First-principles data

| Crystal | Symmetry | Method | Formation energy relative to the convex hull [meV per atom] | Cohesion energy [eV per atom] | Mass density [g cm⁻³] | E_form (SOC) [eV per atom] |
|---|---|---|---|---|---|---|
| HgGeWO6 | P312, #149 | DFT-r2SCAN | 100 | 4.91 | 8.32 | -1.634 |